clean Ge(100)-p(2×2) with buckled dimers, surface Ge atom (bonded to 3 Ge, and to Zr of the adsorbate; 0.4 Å below the adsorbate-free surface's top heavy atom) beside the adsorbed product of the step ZrCp(NMe2)3 → Zr(C5H5)(NMe2)2* + NMe2*, adsorbate coverage of 0.78 per nm² by PBEsol ΔSCF on r2SCAN+rVV10 geometries (remark: its lab check passed, but had no case like this; a 3p hole stands in for the 3d one; the product may have lower forms) → Ge 3d5/2 binding energy (referenced to the vacuum level of the adsorbate-free surface, calibrated to one measured line) 33.54 eV, Ge 3d5/2 CLS relative to the substrate component -0.28 eV
adsorbate-free Ir(111), Ge atom (bonded to 4 Cl, and to Ir of the surface) of intact adsorbed GeCl4, adsorbate coverage of 0.98 per nm² by PBEsol ΔSCF on r2SCAN+rVV10 geometries (remark: its lab check passed, but had no case like this; partly dissociated, with a bond stretched by over 18%; a 3p hole stands in for the 3d one; at best metastable, as a reacted form is lower) → EB(Ge 3d5/2) (EF = 0, calibrated to one experimental line) 30.16 eV
bare Si0.5Ge0.5(100), with buckled dimers (p(2×2)), surface Ge atom (bonded to 2 Si and Ge, and to Ti of the adsorbate; 0.3 Å below the adsorbate-free surface's top heavy atom; one of 2 alike) beside reacted TiCl4 (split into Cl3Ti (on Ge and Si) and Cl (on Si)), coverage 0.82 per nm² by HSE06 ΔSCF on r2SCAN+rVV10 geometries (remark: its lab check passed, but had no case like this; one random arrangement of the alloy; a 3p hole stands in for the 3d one; other products may be lower) → Ge 3d5/2 binding energy (referenced to the vacuum level of the adsorbate-free surface, calibrated to one measured line) 33.78 eV, Ge 3d5/2 CLS relative to the substrate component -0.15 eV